Simulation summary

tetragonal ordered K₂S₀.₅Se₀.₅ in P4/mmm by DFT (PBEsol) → modulus of rigidity (Hill average) 9.40 GPa, Young's modulus (Voigt–Reuss–Hill average) 24.25 GPa, elastic stiffness constant C11 31.39 GPa, elastic stiffness constant C12 14.27 GPa, elastic stiffness constant C13 12.00 GPa
rhombohedral ordered Ga₀.₇₅Al₀.₂₅As₀.₅Sb₀.₅ in R3m by DFT (PBEsol) → modulus of rigidity (Hill average) 32.42 GPa, Young's modulus (Voigt–Reuss–Hill average) 82.06 GPa, elastic stiffness constant C11 104.2 GPa, elastic stiffness constant C12 38.17 GPa, elastic stiffness constant C13 30.59 GPa, elastic stiffness constant C33 118.0 GPa
Ag2CO3 in P21/m, at 8 GPa by r2SCAN meta-GGA → modulus of rigidity (Hill average) 25.20 GPa, Young's modulus (Voigt–Reuss–Hill average) 70.71 GPa, Poisson's ratio (Voigt–Reuss–Hill average) 0.403, polycrystalline longitudinal elastic wave velocity v_l 4.768 km/s, aggregate shear-wave velocity V_S 1.924 km/s
trigonal YAlWS₆ in P312 by PET-MAD-S 1.6 (machine-learned potential) → modulus of rigidity (Hill average) 24.47 GPa, Young's modulus (Voigt–Reuss–Hill average) 66.52 GPa, elastic stiffness constant C11 141.3 GPa, elastic stiffness constant C12 72.13 GPa, elastic stiffness constant C13 58.25 GPa, elastic stiffness constant C33 83.53 GPa
CaMg2Sb2 in P-3m1, at 2 GPa by DFT (PBEsol) → modulus of rigidity (Hill average) 29.97 GPa, Young's modulus (Voigt–Reuss–Hill average) 75.12 GPa, elastic stiffness constant C11 93.81 GPa, elastic stiffness constant C12 36.56 GPa, elastic stiffness constant C13 30.25 GPa
cubic Y₃LuNi₄Sb₄ in P4̄3m by PET-OMat-S (machine-learned potential) → modulus of rigidity (Hill average) 60.39 GPa, Young's modulus (Voigt–Reuss–Hill average) 148.9 GPa, maximum zone-centre phonon frequency ω_max of the modelled cell 201.3 cm⁻¹, YNiSb–LuNiSb mixing energy (F4̄3m endmembers as reference) 1.105 meV per atom, Poisson's ratio (Voigt–Reuss–Hill average) 0.233, polycrystalline longitudinal elastic wave velocity v_l 4.773 km/s
Zr4AlN3 in Pm-3m by MACE-MPA-0 (machine-learned potential) → modulus of rigidity (Hill average) 98.16 GPa, Young's modulus (Voigt–Reuss–Hill average) 247.2 GPa, elastic stiffness constant C11 368.6 GPa, elastic stiffness constant C12 72.34 GPa, elastic stiffness constant C44 74.10 GPa, Poisson's ratio (Voigt–Reuss–Hill average) 0.259
CoPd3Ni4 in P4/mmm by MACE-MPA-0 (machine-learned potential) → modulus of rigidity (Hill average) 74.72 GPa, Young's modulus (Voigt–Reuss–Hill average) 197.3 GPa, elastic stiffness constant C11 297.4 GPa, elastic stiffness constant C12 96.82 GPa, elastic stiffness constant C13 159.9 GPa, elastic stiffness constant C33 223.7 GPa
cubic Hf₂MnRu in Fm3̄m by PET-OMat-S (machine-learned potential) → modulus of rigidity (Hill average) 67.48 GPa, Young's modulus (Voigt–Reuss–Hill average) 178.6 GPa, elastic stiffness constant C11 294.7 GPa, elastic stiffness constant C12 104.8 GPa, elastic stiffness constant C44 53.55 GPa, Poisson's ratio (Voigt–Reuss–Hill average) 0.323
monoclinic La₆As₂SbBiP₂ in C2/m by MACE-MPA-0 (machine-learned potential) → modulus of rigidity (Hill average) 38.24 GPa, Young's modulus (Voigt–Reuss–Hill average) 93.91 GPa, maximum zone-centre phonon frequency ω_max of the modelled cell 217.3 cm⁻¹, La₆As₂SbBi₃–La₆As₂SbP₃ mixing energy (C2/m endmembers as reference) 39.02 meV per atom, Poisson's ratio (Voigt–Reuss–Hill average) 0.228, polycrystalline longitudinal elastic wave velocity v_l 4.214 km/s
trigonal CsTiO₆Br in P312 by MACE-MPA-0 (machine-learned potential) → modulus of rigidity (Hill average) 7.64 GPa, Young's modulus (Voigt–Reuss–Hill average) 21.38 GPa, elastic stiffness constant C11 102.2 GPa, elastic stiffness constant C12 69.64 GPa, elastic stiffness constant C13 7.80 GPa, elastic stiffness constant C33 30.19 GPa
half-Heusler LuNiSb in F4̄3m by DFT (PBEsol) → modulus of rigidity (Hill average) 67.67 GPa, Young's modulus (Voigt–Reuss–Hill average) 167.8 GPa, elastic stiffness constant C11 212.2 GPa, elastic stiffness constant C12 55.11 GPa, elastic stiffness constant C44 61.25 GPa
hexagonal Mg₂PtAl in P6₃/mmc by SevenNet-0 (machine-learned potential) → modulus of rigidity (Hill average) 34.16 GPa, Young's modulus (Voigt–Reuss–Hill average) 91.64 GPa, elastic stiffness constant C11 145.5 GPa, elastic stiffness constant C12 90.28 GPa, elastic stiffness constant C13 60.28 GPa, elastic stiffness constant C33 156.1 GPa
Ca3Ir2Au in P4/mmm by MACE-MPA-0 (machine-learned potential) → modulus of rigidity (Hill average) 26.68 GPa, Young's modulus (Voigt–Reuss–Hill average) 70.65 GPa, elastic stiffness constant C11 88.62 GPa, elastic stiffness constant C12 50.41 GPa, elastic stiffness constant C13 58.00 GPa, elastic stiffness constant C33 93.50 GPa
tetragonal BaSrSb in P4/nmm by PET-OMat-S (machine-learned potential) → modulus of rigidity (Hill average) 13.84 GPa, Young's modulus (Voigt–Reuss–Hill average) 35.15 GPa, elastic stiffness constant C11 41.40 GPa, elastic stiffness constant C12 15.08 GPa, elastic stiffness constant C13 16.10 GPa, elastic stiffness constant C33 53.46 GPa
rhombohedral CsK₂CeCl₆ in R3 by MACE-MPA-0 (machine-learned potential) → modulus of rigidity (Hill average) 3.06 GPa, Young's modulus (Voigt–Reuss–Hill average) 8.39 GPa, elastic stiffness constant C11 17.21 GPa, elastic stiffness constant C12 10.87 GPa, elastic stiffness constant C13 7.77 GPa, elastic stiffness constant C33 12.50 GPa
orthorhombic Y₂Cu₂Zn in Immm by PET-MAD-S 1.6 (machine-learned potential) → modulus of rigidity (Hill average) 27.96 GPa, Young's modulus (Voigt–Reuss–Hill average) 74.45 GPa, Poisson's ratio (Voigt–Reuss–Hill average) 0.332, polycrystalline longitudinal elastic wave velocity v_l 4.196 km/s, aggregate shear-wave velocity V_S 2.106 km/s, Debye temperature Θ_D from the average sound velocity 261.2 K
tetragonal ordered GaSb₀.₂As₀.₈ in I4̄ by DFT (PBEsol) → modulus of rigidity (Hill average) 40.24 GPa, Young's modulus (Voigt–Reuss–Hill average) 100.1 GPa, elastic stiffness constant C11 110.9 GPa, elastic stiffness constant C12 37.90 GPa, elastic stiffness constant C13 46.31 GPa
tetragonal ordered AgIn₀.₅Ga₀.₅Se₂ in I4̄2m by DFT (PBEsol) → modulus of rigidity (Hill average) 16.12 GPa, Young's modulus (Voigt–Reuss–Hill average) 44.20 GPa, elastic stiffness constant C11 68.05 GPa, elastic stiffness constant C12 50.54 GPa, elastic stiffness constant C13 50.92 GPa, elastic stiffness constant C33 75.03 GPa
orthorhombic AgCu₂AsS₄ in Pmn2₁ by MACE-MPA-0 (machine-learned potential) → modulus of rigidity (Hill average) 19.43 GPa, Young's modulus (Voigt–Reuss–Hill average) 52.17 GPa, maximum zone-centre phonon frequency ω_max of the modelled cell 311.8 cm⁻¹, Poisson's ratio (Voigt–Reuss–Hill average) 0.342, polycrystalline longitudinal elastic wave velocity v_l 4.223 km/s, aggregate shear-wave velocity V_S 2.068 km/s
trigonal B₄N₂PAs in P3m1 by HISS → modulus of rigidity (Hill average) 190.4 GPa, Young's modulus (Voigt–Reuss–Hill average) 448.3 GPa, elastic stiffness constant C11 466.4 GPa, elastic stiffness constant C12 118.7 GPa, elastic stiffness constant C13 58.57 GPa, elastic stiffness constant C33 695.4 GPa
orthorhombic Ta₄SiCN₂ in Pmm2 by DFT (PBEsol) → modulus of rigidity (Hill average) 128.6 GPa, Young's modulus (Voigt–Reuss–Hill average) 333.2 GPa, Poisson's ratio (Voigt–Reuss–Hill average) 0.296, polycrystalline longitudinal elastic wave velocity v_l 5.747 km/s, aggregate shear-wave velocity V_S 3.096 km/s, Debye temperature Θ_D from the average sound velocity 446.4 K
ZrVCu2Ge4 in P4mm by PET-OMAD-S (machine-learned potential) → modulus of rigidity (Hill average) 69.72 GPa, Young's modulus (Voigt–Reuss–Hill average) 177.0 GPa, elastic stiffness constant C11 200.9 GPa, elastic stiffness constant C12 110.5 GPa, elastic stiffness constant C13 88.09 GPa, elastic stiffness constant C33 181.4 GPa
SrRhZn in P4/nmm by PET-MAD-S 1.6 (machine-learned potential) → modulus of rigidity (Hill average) 23.11 GPa, Young's modulus (Voigt–Reuss–Hill average) 59.19 GPa, elastic stiffness constant C11 82.38 GPa, elastic stiffness constant C12 17.55 GPa, elastic stiffness constant C13 37.65 GPa, elastic stiffness constant C33 55.19 GPa